Simulation summary

When a C atom (in C5H12CuNO; bonded to H, O and 2 C) of the adsorbed product of the step Si-H* + Cu(dmap)2 → Si-Cu(dmap)* + Hdmap (dmap = 1-dimethylamino-2-propoxo) on Si(100)-(2×1), with one H on each dimer atom (coverage 0.85 per nm²) is calculated with PBEsol ΔSCF on r2SCAN+rVV10 geometries (remark: not checked against measurements; the product may have lower forms), the carbon 1s core-electron binding energy shift (ΔCEBE) from C bonded to 4 H in gaseous CH$_{4}$ is -0.38 eV. When a C atom (bonded to 3 H and Ga, and to Co of the surface) of intact adsorbed GaMe3 on adsorbate-free Co (0001) facet (at a coverage of 1.19/nm²) is calculated with RPBE ΔSCF on r2SCAN+rVV10 geometries (remark: not checked against measurements; at best metastable, as a reacted form is lower), the C 1s CLS (ref.: C bonded to 3 H and Ga in GaMe3 gas, WF of adsorbate-free surface added) is -1.68 eV. We ran PBEsol ΔSCF on r2SCAN+rVV10 geometries on a C atom (in C4H13N2OZr; bonded to 3 H and N; one of 4 alike) of the adsorbed product of the step O-Zr(NMe2)3* + H2O → O-Zr(NMe2)2(OH)* + HNMe2 (earlier: Zr(NMe2)4 binds at O-H and loses NMe2 as HNMe2) on hydroxylated monoclinic ZrO2(-111), with 4.5 bridging OH per nm² (coverage 0.75 per nm²) (remark: not checked against measurements; the product may have lower forms) and found that its ΔE$_{B}$(C 1s) referenced to the mean of 8 C atoms bonded to 3 H and N in gas-phase TDMAZ is -0.83 eV. When cobalt on a lattice site (Co$_{\mathrm{C}}$) in cubic diamond (C) (charge +1, atom: C with 3 C at 1.51 Å and 1 Co at 1.74 Å, 1.7 Å from the defect) is calculated with r2SCAN ΔSCF (remark: such values missed their lab check; one k-point can split like atoms by about 0.3 eV; less sure, as charge may have moved towards the hole), the ΔE$_{B}$(C 1s) relative to the perfect crystal is 0.11 eV and the final-state relaxation contribution to the C 1s BE shift from the perfect-lattice value is -0.49 eV. We ran RPBE ΔSCF on r2SCAN+rVV10 geometries on a C atom (bonded to 3 H and Pt; C-Pt 2.12 Å) of intact adsorbed Pt(MeCp)Me3 on Ru(0001)-p(2×2)-O (θ = 1/4, hcp sites) (at a coverage of 0.99/nm²) (remark: not checked against measurements; partly dissociated, with a bond stretched by over 18%) and found that its C 1s binding energy plus the adsorbate-free surface's work function, minus the 1s binding energy of C bonded to 3 H and Pt in gas-phase Pt(MeCp)Me3 is -1.07 eV. When a C atom (bonded to 3 C) of intact adsorbed (1,3-cyclohexadiene)(methylcyclopentadienyl)iridium on adsorbate-free Cu (111) facet (at a coverage of 0.67/nm²) is calculated with PBEsol ΔSCF on r2SCAN+rVV10 geometries (remark: not checked against measurements; partly dissociated, with a bond stretched by over 18%), the core-level C 1s binding-energy shift (relative to C bonded to 3 C and Ir in gaseous Ir(MeCp)(chd), after adding the adsorbate-free surface's work function) is -1.45 eV. We ran PBEsol ΔSCF on r2SCAN+rVV10 geometries on a C atom (bonded to 3 H and N; one of 4 alike) of intact adsorbed Hf(NEtMe)4 on bare monoclinic-phase HfO$_{2}$ (-111) substrate (at a coverage of 0.76/nm²) (remark: not checked against measurements) and found that its C 1s binding-energy shift relative to gas-phase Hf(NEtMe)4 (C bonded to 3 H and N), averaged over 4 atoms of this kind is -0.70 eV. We ran RPBE ΔSCF on r2SCAN+rVV10 geometries on a C atom (in C2H6In; bonded to 3 H and In; one of 2 alike) of the adsorbed product of the step InMe3 → InMe2* + Me* on bare TiN(100) (coverage 0.86 per nm²) (remark: not checked against measurements; the product may have lower forms) and found that its work-function-corrected C 1s BE shift (adsorbate-free surface Φ added) relative to C coordinated to 3 H and one In in trimethylindium (TMI) vapor is -2.96 eV. We ran r2SCAN ΔSCF on r2SCAN+rVV10 geometries on a C atom (in a molecule with no bond to the surface; bonded to 3 H and Hf) of intact adsorbed Hf(MeCp)2Me(OMe) on α-cristobalite SiO$_{2}$(101) slab terminated by 2.4 Me3SiO and 2.4 OH groups per nm² of surface (at a coverage of 0.61/nm²) (remark: not checked against measurements; one of several forms of this termination) and found that its core-level C 1s binding-energy shift (relative to C bonded to 3 H and Hf in gaseous Hf(MeCp)2Me(OMe)) is -0.70 eV, its initial-state part of the C 1s shift (relative to C bonded to 3 H and Hf in gaseous Hf(MeCp)2Me(OMe)) is -0.11 eV and its final-state (screening) part of the C 1s shift (relative to C bonded to 3 H and Hf in gaseous Hf(MeCp)2Me(OMe)) is -0.59 eV. When a C atom (in C2H5S; bonded to 2 H, C and S) of reacted EtSH (split into C2H5S (on Si) and H (on C)) on adsorbate-free 4H-SiC(11-20) surface (at a coverage of 0.93/nm²) is calculated with r2SCAN ΔSCF on r2SCAN+rVV10 geometries (remark: not checked against measurements; other products may be lower), the ΔE$_{B}$(C 1s) vs. C bonded to 2 H, C and S in the free CH3CH2SH molecule is -1.42 eV, the initial-state part of the C 1s shift (relative to C bonded to 2 H, C and S in gaseous EtSH) is 0.58 eV and the final-state (screening) part of the C 1s shift (relative to C bonded to 2 H, C and S in gaseous EtSH) is -2.00 eV. We ran HSE06 ΔSCF on r2SCAN+rVV10 geometries on a C atom (bonded to N and 3 C) of intact adsorbed Ta(NtBu)(NEt2)3 on clean α-Al$_{2}$O$_{3}$(0001) surface (at a coverage of 0.73/nm²) (remark: not checked against measurements; partly dissociated, with a bond stretched by over 18%) and found that its core-level C 1s binding-energy shift (relative to C bonded to N and 3 C in gaseous Ta(NtBu)(NEt2)3) is 0.69 eV. When a C atom (bonded to 2 H and 2 C; one of 2 alike) of intact adsorbed (1,3-cyclohexadiene)(methylcyclopentadienyl)iridium on bare Ir(111) (coverage 0.98 per nm²) is calculated with RPBE ΔSCF on r2SCAN+rVV10 geometries (remark: not checked against measurements; partly dissociated, with a bond stretched by over 18%; the hole is probably overscreened in this small cell; a charge-transfer final state, so the main line may lie higher), the core-level C 1s binding-energy shift (relative to C bonded to 2 H and 2 C in gaseous Ir(MeCp)(chd), after adding the adsorbate-free surface's work function) is 0.44 eV.